Calculated properties

When an O atom (bonded to 3 In and 1 Zn; 3.33 Å from the defect) at an O vacancy holding one H (charge +1; as H on metal; the missing O was bonded to 3 In and 1 Zn; nearest metals Zn at 1.8 Å, In at 2.1 Å, In at 2.5 Å, In at 2.6 Å and Zn at 3.6 Å) in amorphous In-Ga-Zn-O (In:Ga:Zn = 3:1:2) is calculated with r2SCAN (remark: such values missed their lab check; a learned potential made the glass; the sign means little, as η is near 1), the C_Q (e²qQ/h) of ¹⁷O is 1.43 MHz and the EFG tensor asymmetry is 0.92.
We ran r²SCAN-D4//PBE0-D3(BJ) on gaseous FeCl (remark: a ground state's spin is unsure) and found that its energy of the sextet relative to the quartet is -10.2 kJ/mol.
We ran PBE0-D3(BJ)//ωB97X-D3(BJ) on formation of a rearranged SeO2Br⁺ ion via e⁻ + SeO2Br2 → SeO2Br⁺ + Br + 2e⁻ in the gas phase (remark: not checked against measurements) and found that its thermodynamic threshold energy at 0 K is 10.71 eV.
We ran ωB97M-V//ωB97X-D3(BJ) on gaseous Ge(SiH3)2 (name: bis(silyl)germanium) and found that its vertical IE is 8.55 eV.
We ran r²SCAN-D4//ωB97X-D3(BJ) on dissociative electron capture by gaseous WOF4(AsH3) to form atomic oxygen and WF4(AsH3)⁻ (a loose cluster of fragments) (remark: not checked against measurements) and found that its thermodynamic threshold energy at 0 K is 5.76 eV.
We ran LAK on r²SCAN geometries on a Zn atom (bonded to 4 O at 1.91 to 2.03 Å) in a-InGaZnO4 cooled at a rate of 270 × 10¹² K/s (defect-free, melt-quenched sample 2) (remark: such values missed their lab check; a learned potential made the glass) and found that its ⁶⁷Zn quadrupolar coupling constant C_Q is 16.7 MHz.
When the reaction [C4H9S]* + Mo(NtBu)2(NMe2)2 → NMe2* + [C4H9S]Mo(NtBu)2(NMe2) (Mo(NtBu)2(NMe2)2 = bis(tert-butylimido)bis(dimethylamido)molybdenum) at a full inhibitor layer of butanethiol (bound by BuSH → C4H9S* + ½ H2; 5.6 per nm²) on bare (100) face of TiN (1.78 nm² periodic slab, gas held at 10 Pa) is calculated with transition-state theory on optB88-vdW//r²SCAN+rVV10 (remark: not checked against measurements; from a constrained structure, not a true saddle; the reference layer relaxed to a lower form; with estimated vibrations), the log10 of the forward rate constant from the adsorbed state (s⁻¹) at 250 °C is -72.6.
We ran PBE0-D3(BJ)/SMD//B3LYP-D4 on the aqueous cleavage of the Si-N bond of Si(NHSiH3)(OH)2-NHSiH3 (a cluster model of silicon nitride) by OH⁻ (3 further explicit waters, etchant at 1 mol/L, associative path) (remark: this method missed its lab check; ωB97M-V's Si-N barriers are far below those from measured etch rates) and found that its overall free-energy barrier ΔG‡ (25 °C, largest climb from the reactants or any earlier minimum) is 70.2 kJ mol⁻¹ and its log10 of the pseudo-first-order Eyring rate constant per bond in s⁻¹ at 25 °C and 1 mol/L etchant is 0.5.
When a single Ru adatom at a square-microfacet (A-type) step on Ru(0001) with Sn occupying every third site along its edge is calculated with transition-state theory on PBEsol (remark: the same calculation in r2SCAN+rVV10 missed its lab check on barriers; the adatom is metastable, as it's lower once it enters or rearranges the surface; functionals disagree on its spin; the added element's arrangement is assumed), the step-edge diffusion hop rate per path along the lower side of the step at 25 °C is 4.9e-15 s⁻¹, the step-edge diffusion hop rate per path along the lower side of the step at 100 °C is 1.4e-09 s⁻¹, the step-edge diffusion hop rate per path along the lower side of the step at 250 °C is 0.0023 s⁻¹ and the step-edge diffusion hop rate per path along the lower side of the step at 400 °C is 6.4 s⁻¹.
We ran transition-state theory on ωB97M-V//r²SCAN+rVV10 on the reaction N-H* + Ru(tmm)(CO)3 → N-Ru(CO)3(tmm·H)* (Ru(tmm)(CO)3 = tricarbonyl(trimethylenemethane)ruthenium) at a full inhibitor layer of trichloro(propyl)silane (bound by Si(nPr)Cl3 + H* → SiC3H7Cl2* + HCl; 2.6 per nm²) on amorphous Si3N4 with 4.3×10¹⁴ cm⁻² NH2 and 4.3×10¹⁴ cm⁻² NH (1.16 nm² periodic slab, gas held at 10 Pa) (remark: not checked against measurements; a higher saddle may lie on the way; from a constrained structure, not a true saddle; its edge-sharing tetrahedra may be unusually reactive; one patch of a glass that a learned potential made; the slab has a lower form; with estimated vibrations) and found that its log10 of the forward rate constant from the adsorbed state (s⁻¹) at 250 °C is -13.5.
When the aqueous conversion of [Si(C4H3O6)(OH)3]²⁻ (trigonal bipyramidal, singlet, ligand bound by 1 alcohol O and 1 carboxyl O, protonated at alcohol O) to [Si(C4H3O6)(OH)3]²⁻ (tetrahedral, singlet, ligand bound by 1 alcohol O, protonated at alcohol O) (ligand, in any protonation state: L-tartrate) is calculated with ωB97M-V/SMD//B3LYP-D4 with no outer waters (remark: not checked against measurements), the Gibbs energy change under standard-state conditions at 25 °C is 12.9 kJ mol⁻¹.
We ran r2SCAN on an In atom (bonded to 5 O and 1 H; to 5 O without the defect; 2.13 Å from the defect) at interstitial H (charge -1; as H on metal; nearest metals In at 1.7 Å, In at 2.1 Å, Zn at 2.5 Å, In at 3.2 Å and In at 3.4 Å) in amorphous In-Ga-Zn oxide (In:Ga:Zn = 2:1:1) (remark: not checked against measurements; a learned potential made the glass; usually not the lowest form at this charge; includes a lasting rearrangement of the glass; without the cell's charged background, about 0.2 eV higher per unit of positive charge; with the core hole its sign may differ) and found that its initial-state In 1s core-level shift (CLS) from the mean In binding energy in the defect-free film is -0.19 eV and its In 1s binding energy shift in the initial-state approximation, relative to the same atom without the defect is -0.19 eV.
When Si-terminated Mo3Si(110) with one Si atom in the surface plane replaced by Mo is calculated with rev-vdW-DF2, the h_Mo above the clean-surface top atomic plane is 0.17 Å, the Mo off-centering distance is 0.23 Å, the shortest distance from the Mo atom to another Mo atom is 2.56 Å, the Bader charge on Mo is -0.11 e and the largest host-lattice atomic displacement u_max is 0.10 Å.
We ran RPBE on Si on the Al site at the coincidence interface between Al3Sc(111) and N-terminated TiN(111) (1 solute per 0.87 nm², 1:4 surface unit cell match, twist angle 0°, TiN strain -3.4% and -3.4%) (remark: not checked against measurements; an idealized interface, with no sites tried inside the TiN) and found that its segregation energy at the most stable site, relative to a substitutional site in bulk Al3Sc (negative = favorable segregation) is -0.16 eV.
We ran r2SCAN on a defect pair of the F interstitial and Si-site B (F_i–B_Si) in 4H-silicon carbide (4H polytype, charge 0, Cs symmetry, atom: the defect's B, with 1 F and 3 C as neighbours) (remark: the structure may be metastable in r2SCAN) and found that its highest local vibrational mode (LVM) frequency with only this atom allowed to move is 729 cm⁻¹, its Einstein-oscillator wavenumber ν̃_E for one atom vibrating along its second-stiffest axis in an otherwise rigid lattice is 693 cm⁻¹ and its lowest principal Einstein frequency of the atom with the rest of the lattice held fixed is 632 cm⁻¹.
We ran ωB97M-V//PBE0-D3(BJ) on the gas-phase reaction BiCl → Bi + Cl (remark: not checked against measurements; spin-orbit coupling is treated only roughly) and found that its enthalpy of bond dissociation at 298 K is 299.1 kJ mol⁻¹, its ΔG (298 K, 1 bar) is 270 kJ mol⁻¹, its ΔG (500 K, 1 bar) is 250 kJ mol⁻¹ and its ΔG (700 K, 1 bar) is 230 kJ mol⁻¹.